First-principles data

[r²SCAN+rVV10] Co17ScMo6 (space group C2, No. 5): density of states within about 0.4 eV of the Fermi level = 0.954 states/eV per atom